DFT results

Compound, Symmetry, Functional, Interband ε2 (0.5 eV), Interband ε2 (0.75 eV), Interband ε2 (1 eV), Interband ε2 (1.25 eV), Interband ε2 (1.5 eV), Interband ε2 (2 eV)
barium iridium arsenide (Ba₂Ir₃As₄), Fmmm, r²SCAN, 5.7, 1.9, 3.9, 4.0, 4.5, 12